First-principles data

Within r²SCAN+rVV10, the reaction Si-C + CH3OH → Si-OCH3 + H-C of one molecule with one Si-C bond in amorphous SiCN:H with a hydrogen content of 39 at.% (simulation cell Si36N22C28H54) (product geometry, one site chosen for a low TS energy (before reaction: bond length 1.92 Å, Si under attack bound to 2 N and 2 C, departing C bound to 1 H and 3 Si at 93°, 102° and 146° from the bond)) (remark: the glass is a bond-switching model) is found to have an internuclear distance r between the attacked silicon and the leaving carbon of 3.05 Å, a Si–O distance (attacked atom to the molecule's O) of 1.67 Å, a distance between the attacking molecule's oxygen and the transferring hydrogen of 1.78 Å and a r(leaving C···transferred H) of 1.09 Å.